Calculated properties

## beta-trisilicon tetranitride, C interstitial, charge -2, C1 symmetry
r²SCAN results
bond length C-N (at the defect): 1.502 Å
net spin moment: 0 μB